When BaTa2O6 (orthorhombic) is measured, the band gap is 4.1 eV. We ran HISS on barium metatantalate (BaTa₂O₆) [C2/m] and found that its calculated energy gap is 6.38 eV.
When Ag₂CdGeS₂Te₂ [Fmm2] is calculated with HSE06, the calculated energy gap is 0.51 eV.
When Ba₂PtO₄ [Cmmm] is calculated with PBE0-1/3, the calculated lowest direct band-gap energy E_dir is 3.799 eV.
When TiPdSi [P-6m2] is calculated with r²SCAN+rVV10, the mean density of states in a window of roughly ±0.4 eV centred on EF is 0.531 states/eV per atom, the direction-averaged Drude plasma frequency is 3.863 eV, the ab-plane unscreened plasma frequency is 2.773 eV, the ħω_p,c is 5.421 eV, the mean ρ0 × λ over crystal directions is 15.93 10⁻¹⁶ Ω m² and the ab-plane ρ × λ is 28.51 10⁻¹⁶ Ω m².
We ran PBEsol on CaSn₂Se₃ [Immm] (shear strain of +0.75% between the [001] and [010] directions) and found that its strain energy is 0.080 meV/atom and its shear stress σs is 0.127 GPa.
When Cd3Be3Se5Te [P3m1] is calculated with PBEsol, the electron effective mass is 0.14 m₀.
We ran r²SCAN on Mg₂HgZnSe₄ [Pmm2] and found that its ⟨ε∞⟩ is 5.932 and its directionally averaged long-wavelength refractive index is 2.436.
When chromium tetraboride (CrB₄) [Immm] (-1.6% (001) biaxial strain) is calculated with HSE06, the lowest optical-branch frequency at the BZ center (negative for an imaginary mode) is 420.8 cm-1.
We ran SCAN+rVV10 on ZnIn2GeO6 [R-3] and found that its electron effective mass is 0.21 m₀.
We ran HSE06 on Ba2Sn3O8 [C2/m] (-0.75% biaxial strain in the (001) plane) and found that its average volume per atom is 16.0 Å3/atom.
We ran r²SCAN on Cu2Ir [Cmcm] and found that its bulk resistivity at room temperature is 16.8 μΩ cm.
When Ge₆SiC [R3m] (ε_[0001] = +0.5%, uniaxial) is calculated with MACE-MPA-0 (machine-learned potential), the lowest optical-branch frequency at the BZ center (negative for an imaginary mode) is 48.51 cm-1.
When Pb₂CdS₃ [Immm] (+3% (001) biaxial strain) is calculated with DD-RSH-CAM, the calculated lowest direct band-gap energy E_dir is 1.696 eV.
We ran PBEsol on LaAs₂O₄Br [P4/mmm] (remark: doubtful) and found that its ⟨ε∞⟩ is 9.116 and its directionally averaged long-wavelength refractive index is 3.019.
When Rb2PBr5 [I4mm] is calculated with r²SCAN, the lowest optical-branch frequency at the BZ center (negative for an imaginary mode) is 26.89 cm-1.
When K₂PdTe₂ [Immm] is calculated with r²SCAN, the highest zone-center phonon frequency of the computed cell is 192.5 cm-1.